Calculated properties

| Formula | System | Functional | Remark | Electric quadrupole interaction constant C_Q(⁶⁷Zn) [MHz] |
|---|---|---|---|---|
| amorphous oxide of Ga and Zn in the atomic ratio 1:2 | Zn atom (bonded to 4 O at 1.90 to 2.15 Å), non-defective cell, melt-quench realization 7 | LAK on r2SCAN geometries | such values missed their lab check; a learned potential made the glass | -23.4 |